Computed values

Formula & Space group & Case & experimental value & Method & Result \\
\hline
monoclinic PtGa2Se4 & P2/m, No. 10 & - & - & r2SCAN+rVV10 & calculated density 6.55 g/cm³; cohesive energy per atom 3.66 eV per atom; DOS at the Fermi level 0.139 per eV per atom \\
tetragonal KAlF4 (potassium tetrafluoroaluminate) & P4/mbm, No. 127 & - & - & r2SCAN+rVV10 & calculated density 3.09 g/cm³; decomposition energy ΔEd (compound minus competing phases) -2 meV per atom; cohesive energy per atom 5.06 eV per atom \\
tetragonal Nb3As & I-4, No. 82 & - & - & r²SCAN & calculated density 8.44 g/cm³; decomposition energy ΔEd (compound minus competing phases) 22 meV per atom; cohesive energy per atom 6.03 eV per atom; DOS at the Fermi level 0.63 per eV per atom \\
hexagonal Cs2Pd3Si3 & P-62m, No. 189 & - & - & GGA-PBEsol & calculated density 5.06 g/cm³; DOS at the Fermi level 0.57 per eV per atom \\
LiAsF6 & R-3 & - & - & r2SCAN+rVV10 & calculated density 3.70 g/cm³; decomposition energy ΔEd (compound minus competing phases) -141 meV per atom; cohesive energy per atom 3.88 eV per atom \\
K2ZrS3 & Cmcm & no spin & - & r²SCAN & calculated density 2.53 g/cm³; cohesive energy per atom 4.43 eV per atom \\
hexagonal DyRhBi & P-62m, No. 189 & - & - & GGA-PBEsol & calculated density 12.20 g/cm³; DOS at the Fermi level 0.52 per eV per atom \\
orthorhombic LiPbInSe3 & Cmcm, No. 63 & - & - & r2SCAN+rVV10 & calculated density 6.75 g/cm³; decomposition energy ΔEd (compound minus competing phases) 90 meV per atom; cohesive energy per atom 3.40 eV per atom \\
monoclinic SrMg2TeO6 & C2/m, No. 12 & - & - & r²SCAN & calculated density 4.25 g/cm³; decomposition energy ΔEd (compound minus competing phases) 62 meV per atom; cohesive energy per atom 4.83 eV per atom \\
KCaLu(CN2)F4 & Pnma & - & - & r²SCAN & calculated density 3.65 g/cm³; decomposition energy ΔEd (compound minus competing phases) 55 meV per atom; cohesive energy per atom 5.55 eV per atom \\
rhombohedral Rh3InPbS2 & R-3m, No. 166 & - & - & r²SCAN & calculated density 8.97 g/cm³; decomposition energy ΔEd (compound minus competing phases) -9 meV per atom; cohesive energy per atom 4.47 eV per atom; DOS at the Fermi level 0.23 per eV per atom \\
orthorhombic BiMg2O2(PO4) & Pnma, No. 62 & - & - & r²SCAN & calculated density 5.20 g/cm³; decomposition energy ΔEd (compound minus competing phases) -6 meV per atom; cohesive energy per atom 5.11 eV per atom \\
ScC & C2/m & - & ScC (hexagonal): density = 3.577 g/cm³ (X-ray) & r²SCAN & calculated density 3.61 g/cm³; decomposition energy ΔEd (compound minus competing phases) 58 meV per atom; cohesive energy per atom 6.36 eV per atom; DOS at the Fermi level 0.30 per eV per atom \\
CrB-type ZrCu & - & - & ZrCu (amorphous): density = 7.3 g/cm³ (melt-spun metallic glass ribbon) & r²SCAN & calculated density 7.39 g/cm³; decomposition energy ΔEd (compound minus competing phases) 31 meV per atom; cohesive energy per atom 4.93 eV per atom; DOS at the Fermi level 0.89 per eV per atom \\
cubic PdAgZn2 & Fm-3m, No. 225 & - & - & r²SCAN & calculated density 9.78 g/cm³; decomposition energy ΔEd (compound minus competing phases) 34 meV per atom; cohesive energy per atom 2.78 eV per atom; DOS at the Fermi level 0.29 per eV per atom \\
tetragonal RaBeBr4 & I41/a, No. 88 & - & - & r2SCAN+rVV10 & calculated density 4.92 g/cm³; decomposition energy ΔEd (compound minus competing phases) 31 meV per atom; cohesive energy per atom 3.71 eV per atom \\
La3Si2As2 & R-3m & - & - & r2SCAN+rVV10 & calculated density 5.70 g/cm³; decomposition energy ΔEd (compound minus competing phases) 23 meV per atom; cohesive energy per atom 5.40 eV per atom; DOS at the Fermi level 0.30 per eV per atom \\
CsK2 & P6/mmm & - & - & r²SCAN & calculated density 1.28 g/cm³; cohesive energy per atom 0.78 eV per atom \\
tetragonal SrAs2 & I4/mmm, No. 139 & - & - & r2SCAN+rVV10 & calculated density 4.96 g/cm³; decomposition energy ΔEd (compound minus competing phases) 213 meV per atom; cohesive energy per atom 3.42 eV per atom; DOS at the Fermi level 0.29 per eV per atom \\
hexagonal Tm2PdSi3 & P6/mmm, No. 191 & - & - & r²SCAN & calculated density 7.82 g/cm³; decomposition energy ΔEd (compound minus competing phases) -55 meV per atom; DOS at the Fermi level 0.32 per eV per atom \\
hexagonal Y2NiAs2 & P63/mmc, No. 194 & - & - & r²SCAN & calculated density 6.22 g/cm³; decomposition energy ΔEd (compound minus competing phases) 36 meV per atom; cohesive energy per atom 5.14 eV per atom; DOS at the Fermi level 0.24 per eV per atom \\
tetragonal Pd2CuIn & P4/mmm, No. 123 & - & - & GGA-PBEsol & calculated density 10.87 g/cm³; DOS at the Fermi level 0.22 per eV per atom \\
orthorhombic Al2W2TeO12 & Cmm2, No. 35 & - & - & r²SCAN & calculated density 6.75 g/cm³; decomposition energy ΔEd (compound minus competing phases) 156 meV per atom; cohesive energy per atom 5.69 eV per atom \\
tetragonal HfGeTe & P4/nmm, No. 129 & - & density = 9.88 g/cm³ (tetragonal, X-ray density) & r²SCAN & calculated density 8.83 g/cm³; decomposition energy ΔEd (compound minus competing phases) -24 meV per atom; cohesive energy per atom 4.93 eV per atom; DOS at the Fermi level 0.20 per eV per atom \\
tetragonal Mg2Rh4TlGe & P4/mmm, No. 123 & - & - & r²SCAN & calculated density 10.21 g/cm³; decomposition energy ΔEd (compound minus competing phases) 16 meV per atom; cohesive energy per atom 4.38 eV per atom; DOS at the Fermi level 0.21 per eV per atom \\
LaZnSb2 & P4/nmm & - & - & r2SCAN+rVV10 & calculated density 7.11 g/cm³; decomposition energy ΔEd (compound minus competing phases) 66 meV per atom; cohesive energy per atom 3.64 eV per atom; DOS at the Fermi level 0.36 per eV per atom \\
fcc palladium hydride & - & - & cohesive energy = 3.29 eV per atom & r²SCAN & calculated density 10.34 g/cm³; decomposition energy ΔEd (compound minus competing phases) 30 meV per atom; cohesive energy per atom 3.28 eV per atom; DOS at the Fermi level 0.22 per eV per atom \\
trigonal NaLiZnO2 & P3m1, No. 156 & - & - & r²SCAN & calculated density 3.95 g/cm³; decomposition energy ΔEd (compound minus competing phases) -11 meV per atom; cohesive energy per atom 3.68 eV per atom \\
rhombohedral LiPO3 (lithium metaphosphate) & R-3, No. 148 & - & LiPO3 (monoclinic, P2/c): density = 2.461 g/cm³ & r2SCAN+rVV10 & calculated density 1.98 g/cm³; decomposition energy ΔEd (compound minus competing phases) 47 meV per atom; cohesive energy per atom 5.18 eV per atom \\
Mg5Ag3Sb & P63/mcm & - & - & r²SCAN & calculated density 5.15 g/cm³; decomposition energy ΔEd (compound minus competing phases) 207 meV per atom; cohesive energy per atom 2.27 eV per atom; DOS at the Fermi level 0.33 per eV per atom \\
triclinic Li3Ge4Br11 & P-1, No. 2 & - & - & r2SCAN+D4 & calculated density 3.83 g/cm³; decomposition energy ΔEd (compound minus competing phases) 25 meV per atom \\
K2LiP & Cmcm & - & - & r2SCAN+rVV10 & calculated density 1.72 g/cm³; decomposition energy ΔEd (compound minus competing phases) -3 meV per atom; cohesive energy per atom 2.27 eV per atom \\